In the lab, In2S3 (I41/amd) shows a cohesive energy of 3.45 eV per atom (heats of formation). In the lab, In2S3 (β, I41/amd) shows a density of 4.63 g/cm³ (300 K). We ran r2SCAN+rVV10 on tetragonal In2S3 (indium sulfide) in #109 and found that its energy above hull is 108 meV/atom, its cohesive energy is 3.57 eV/atom and its density is 3.63 g/cm³.
We ran DFT (r2SCAN) on tetragonal Y5In2Bi in #140 and found that its plasma frequency is 1.83 eV, its rms Fermi velocity is 2.31 ×10⁵ m/s, its resistivity times mean free path is 38.6 ×10⁻¹⁶ Ω m², its lowest plasma frequency is 1.65 eV, its highest plasma frequency is 1.91 eV and its resistivity times mean free path along best axis is 35.7 ×10⁻¹⁶ Ω m².
We ran DFT (r2SCAN) on orthorhombic Pd3AuB in #38 and found that its width of hyperbolic range is 0.00 eV and its mean interband ε2 from 800 to 2500 nm is 23.
We ran DFT (r2SCAN) on tetragonal LaNiPdSnSb in #129 and found that its volume is 21.2 Å³/atom.
When Pu3Ga4Al7 in C2/m is calculated with DFT (r2SCAN), the magnetic moment is 0.00 μB/atom.
We ran r2SCAN+rVV10 on cubic Ba2YTaS6 in #225 and found that its field gradient Vzz (Ba) is 0.00 ×10²¹ V/m², its field gradient Vzz (Y) is 0.00 ×10²¹ V/m², its field gradient Vzz (Ta) is 0.00 ×10²¹ V/m², its field gradient Vzz (S) is 0.82 ×10²¹ V/m², its field gradient's asymmetry (S) is 0.00 and its quadrupole coupling size (S) is 1.37 MHz.
We ran hybrid DFT (HSE06) on monoclinic Fe6O7F5 in #5 and found that its sizes of the largest moments within atomic spheres (Fe) is 3.95 μB and its sizes of the largest moments within atomic spheres (O) is 0.11 μB.
When rhombohedral BaLa(BO3)2 in #148 is calculated with DFT (r2SCAN), the electrons per atom (filled shells, Ba 5p) is 5.9, the band centre from the Fermi level (filled shells, Ba 5p) is -10.56 eV, the electrons per atom (filled shells, La 5d) is 1.1, the band centre from the Fermi level (filled shells, La 5d) is -3.11 eV, the electrons per atom (filled shells, La 4f) is 0.2 and the band centre from the Fermi level (filled shells, La 4f) is -2.01 eV.
We ran r2SCAN+U on rhombohedral Gd2MgCoO6 in #148 and found that its volume is 10.8 Å³/atom.
When orthorhombic Ag3CrO6 in #36 is calculated with DFT (r2SCAN), the mean Bader basin volume (Ag) is 16.3 Å³, the mean Bader basin volume (Cr) is 7.1 Å³ and the mean Bader basin volume (O) is 13.6 Å³.
We ran DFT (r2SCAN) on tetragonal Hf2WPd in #123 and found that its absorption of a small sphere in water (400 to 700 nm) is 14 μm²/μm³ and its absorption of a small sphere in water (700 to 1350 nm) is 5.7 μm²/μm³.
We ran hybrid DFT (HSE06) on monoclinic CaMnF5 in #15 and found that its calculated band gap is 3.86 eV.